Simulation summary

According to ωB97X-D3(BJ), the gas-phase protolysis Ir(EtCp)(chd) + HCl → Ir(chd)Cl + EtCpH (EtCpH: 1-ethylcyclopentadiene, chd: 1,3-cyclohexadiene) has an interatomic distance R(Ir-Cl) of the newly created bond in the first product of 2.24 Å, a Mayer bond order between the newly bonded Ir and Cl atoms in the first product of 0.96, a Hirshfeld charge q(Ir) in the first product of 0.15 e, a length of the new hydrogen–carbon bond in the second reaction product of 1.11 Å and a MBO(H–C) for the new bond in the second product of 0.92.

At the ωB97X-D3(BJ) level, the metathesis reaction Ir(CH2CHCH2)(CO)3 + AlCl3 → IrCl(CO)3 + Al(CH2CHCH2)Cl2 in the gas phase shows an interatomic distance R(Ir-Cl) of the newly created bond in the first product of 2.33 Å, a Mayer bond order between the newly bonded Ir and Cl atoms in the first product of 0.75, a Hirshfeld charge q(Ir) in the first product of 0.00 e, a length of the new aluminum–carbon bond in the second reaction product of 1.94 Å, a MBO(Al–C) for the new bond in the second product of 1.52 and a Hirshfeld charge of the aluminum atom in the second product of 0.48 e.

According to ωB97X-D3(BJ), the transition state of the gas-phase ligand metathesis of IrCl3 with Zn(C2H5)2 yielding Ir(C2H5)Cl2 and Zn(C2H5)Cl (on the triplet potential energy surface) has a breaking Ir–Cl bond length of 2.29 Å, a Mayer bond index of the breaking Ir···Cl bond of 0.83, a breaking Zn–C bond length of 2.14 Å, a Mayer bond index of the breaking Zn···C bond of 0.47, an incipient Ir–C bond distance of 2.11 Å and a MBO(Ir···C) for the bond being formed of 0.68.

At the ωB97X-D3(BJ) level, the gas-phase ligand exchange Ir(EtCp)(chd) + AlCl3 → Ir(chd)Cl + Al(EtCp)Cl2 (chd: 1,3-cyclohexadiene) shows an interatomic distance R(Ir-Cl) of the newly created bond in the first product of 2.24 Å, a Mayer bond order between the newly bonded Ir and Cl atoms in the first product of 0.96, a Hirshfeld charge q(Ir) in the first product of 0.15 e, a length of the new aluminum–carbon bond in the second reaction product of 2.18 Å, a MBO(Al–C) for the new bond in the second product of 2.16 and a Hirshfeld charge of the aluminum atom in the second product of 0.45 e.

At the ωB97X-D3(BJ) level, gaseous IrCl2⁻ (triplet, anion of: iridium dichloride) shows a distance between the central Ir atom and a coordinating Cl atom of 2.269 Å and a bond angle ∠(Cl–Ir–Cl) of 180 °.